With HSE06 on r²SCAN geometries, we obtain for an O atom (bonded to 2 Ga and 2 Zn at 1.89 to 2.12 Å) in a-In–Ga–Zn–O with cation ratio In:Ga:Zn = 1:3:2 (sample 3, generated by quenching, no defect introduced) (remark: such values missed their lab check; a learned potential made the glass) a C_Q (e²qQ/h) of ¹⁷O of -3.83 MHz. With r²SCAN, we obtain for an O atom (bonded to 2 In and 1 Ga at 1.83 to 2.09 Å) in a-In–Ga–Zn–O with cation ratio In:Ga:Zn = 1:4:1 (sample 2, generated by quenching, no defect introduced) (remark: such values missed their lab check; a learned potential made the glass) a C_Q (e²qQ/h) of ¹⁷O of 5.28 MHz and an asymmetry parameter η of the electric field gradient tensor of 0.33. With r²SCAN, we obtain for an O atom (bonded to 2 In and 1 Ga; 2.34 Å from the defect) at interstitial H (charge -1; as H on metal; nearest metals In at 1.8 Å, In at 2.0 Å, Ga at 2.8 Å, In at 3.0 Å and Ga at 3.7 Å) in amorphous In-Ga-O with In:Ga = 3:1 (remark: such values missed their lab check; a learned potential made the glass; usually not the lowest form at this charge) a C_Q (e²qQ/h) of ¹⁷O of 3.07 MHz and an asymmetry parameter η of the electric field gradient tensor of 0.49. Calculations on an O atom (bonded to 3 In and 1 Ga; 3.33 Å from the defect) at interstitial H (charge -1; as a hydroxyl; nearest metals Ga at 2.5 Å, Ga at 2.6 Å, In at 2.8 Å, Ga at 3.1 Å and Ga at 3.1 Å) in a-In–Ga–Zn–O with cation ratio In:Ga:Zn = 2:1:1 with r²SCAN (remark: such values missed their lab check; a learned potential made the glass; it may ionize in a larger cell; metals trap two of the electrons, and in HSE06 such forms are almost never as stable as charge +1; includes a lasting rearrangement of the glass) yield a C_Q (e²qQ/h) of ¹⁷O of 1.67 MHz and an asymmetry parameter η of the electric field gradient tensor of 0.75. Calculations on an O atom (neighbours Ga at 1.91 Å (which has 4 O), In at 1.99 Å (4 O), In at 2.04 Å (5 O); 2.8 Å from the defect) at an O vacancy holding one H (charge +1; as H on metal; the missing O was bonded to 2 In and 1 Ga; nearest metals Ga at 1.8 Å, In at 2.3 Å, In at 2.7 Å, Zn at 3.2 Å and In at 3.5 Å) in low-density non-crystalline InGaZnO₄ (mass density 4.75 g/cm³) with LAK on r²SCAN geometries (remark: such values missed their lab check; a learned potential made the glass) yield a C_Q (e²qQ/h) of ¹⁷O of 4.81 MHz and an asymmetry parameter η of the electric field gradient tensor of 0.32. Calculations on an O atom (bonded to 3 In; to 3 In and 1 Ga without the defect; 2.71 Å from the defect) at an O vacancy (charge 0; the missing O was bonded to 2 In and 2 Ga; nearest metals Ga at 1.5 Å, Ga at 1.7 Å, In at 2.3 Å, In at 2.4 Å and Ga at 3.4 Å) in amorphous In-Ga-Zn oxide (In:Ga:Zn = 4:1:1) with LAK on r²SCAN geometries (remark: such values missed their lab check; a learned potential made the glass; the structure isn't a minimum in HSE06) yield a C_Q (e²qQ/h) of ¹⁷O of 3.93 MHz. With r²SCAN, we obtain for an O atom (bonded to 3 Ga; 3.53 Å from the defect) at an O vacancy (charge +2; the missing O was bonded to 4 Ga; nearest metals Ga at 1.9 Å, Ga at 2.1 Å, Ga at 2.4 Å, Ga at 2.6 Å and Ga at 3.1 Å) in amorphous Ga2O3 (remark: such values missed their lab check; a learned potential made the glass) a C_Q (e²qQ/h) of ¹⁷O of 6.11 MHz and an asymmetry parameter η of the electric field gradient tensor of 0.57. Calculations on an O atom (of a hydroxyl; neighbours Ga at 1.94 Å (which has 4 O), In at 2.15 Å (5 O); H at 0.970 Å; 0.97 Å from the defect) at interstitial H (charge -1; as a hydroxyl; nearest metals Ga at 2.4 Å, In at 2.6 Å, Ga at 2.9 Å, Ga at 3.0 Å and Ga at 3.1 Å) in amorphous In-Ga-O with In:Ga = 1:1 with HSE06 on r²SCAN geometries (remark: such values missed their lab check; a learned potential made the glass; metals trap two of the electrons, and in HSE06 such forms are almost never as stable as charge +1; includes a lasting rearrangement of the glass) yield a C_Q (e²qQ/h) of ¹⁷O of -6.76 MHz and an asymmetry parameter η of the electric field gradient tensor of 0.71. Calculations on an O atom (bonded to 4 In at 2.12 to 2.37 Å) in a-In–Ga–Zn–O with cation ratio In:Ga:Zn = 3:1:1 (sample 1, generated by quenching, no defect introduced) with LAK on r²SCAN geometries (remark: such values missed their lab check; a learned potential made the glass) yield a C_Q (e²qQ/h) of ¹⁷O of -2.62 MHz. Calculations on an O atom (bonded to 2 In, 1 Ga and 1 Zn at 1.86 to 2.26 Å) in amorphous In-Ga-Zn oxide (In:Ga:Zn = 5:1:3) (defect-free, quenched sample 1) with r²SCAN with semicore states (remark: such values missed their lab check; a learned potential made the glass) yield a C_Q (e²qQ/h) of ¹⁷O of 2.75 MHz. Calculations on an O atom (bonded to 3 Ga at 1.85 to 1.93 Å) in amorphous Ga-Zn-O with Ga:Zn = 5:1 (sample 1, generated by quenching, no defect introduced) with HSE06 on r²SCAN geometries (remark: such values missed their lab check; a learned potential made the glass) yield a C_Q (e²qQ/h) of ¹⁷O of 5.69 MHz. Calculations on an O atom (bonded to 1 In and 2 Ga; 2.40 Å from the defect) at an O vacancy (charge 0; the missing O was bonded to 1 In and 2 Ga; nearest metals Ga at 1.5 Å, Ga at 1.5 Å, In at 2.3 Å, Ga at 2.7 Å and Ga at 3.5 Å) in a-In–Ga–Zn–O with cation ratio In:Ga:Zn = 2:3:1 with r²SCAN (remark: such values missed their lab check; a learned potential made the glass) yield a C_Q (e²qQ/h) of ¹⁷O of 5.68 MHz and an asymmetry parameter η of the electric field gradient tensor of 0.34. Calculations on an O atom (bonded to 1 In and 3 Zn; 2.72 Å from the defect) at an O vacancy holding one H (charge +1; as H on metal; the missing O was bonded to 1 In and 3 Zn; nearest metals Zn at 1.8 Å, In at 2.1 Å, Zn at 2.4 Å, Zn at 2.4 Å and In at 3.6 Å) in a-In–Ga–Zn–O with cation ratio In:Ga:Zn = 5:1:6 with HSE06 on r²SCAN geometries (remark: such values missed their lab check; a learned potential made the glass; the sign means little, as η is near 1) yield a C_Q (e²qQ/h) of ¹⁷O of 3.95 MHz. Calculations on an O atom (bonded to 1 In and 2 Ga; to 2 In and 2 Ga without the defect; 3.85 Å from the defect) at interstitial H (charge -1; as a hydroxyl; nearest metals Zn at 2.3 Å, In at 2.5 Å, Zn at 2.5 Å, In at 2.6 Å and Ga at 2.7 Å) in a-In–Ga–Zn–O with cation ratio In:Ga:Zn = 2:1:2 with HSE06 on r²SCAN geometries (remark: such values missed their lab check; a learned potential made the glass; it may ionize in a larger cell; metals trap two of the electrons, and in HSE06 such forms are almost never as stable as charge +1; includes a lasting rearrangement of the glass; the sign means little, as η is near 1) yield a C_Q (e²qQ/h) of ¹⁷O of 2.20 MHz. With r²SCAN, we obtain for an O atom (bonded to 1 In and 3 Zn; 2.98 Å from the defect) at an O vacancy (charge +2; the missing O was bonded to 4 Zn; nearest metals Zn at 1.9 Å, Zn at 2.0 Å, Zn at 2.1 Å, Zn at 2.5 Å and Zn at 2.9 Å) in amorphous In-Zn-O with In:Zn = 1:5 (remark: such values missed their lab check; a learned potential made the glass) a C_Q (e²qQ/h) of ¹⁷O of -1.92 MHz and an asymmetry parameter η of the electric field gradient tensor of 0.41. Calculations on an O atom (bonded to 1 Ga and 3 Zn; 3.26 Å from the defect) at interstitial H (charge +1; as a hydroxyl; nearest metals Zn at 2.3 Å, Zn at 2.4 Å, In at 2.7 Å, In at 2.8 Å and Ga at 2.9 Å) in a-In–Ga–Zn–O with cation ratio In:Ga:Zn = 4:2:3 with r²SCAN (remark: such values missed their lab check; a learned potential made the glass; the structure isn't a minimum in HSE06; includes a lasting rearrangement of the glass) yield a C_Q (e²qQ/h) of ¹⁷O of 3.43 MHz and an asymmetry parameter η of the electric field gradient tensor of 0.70.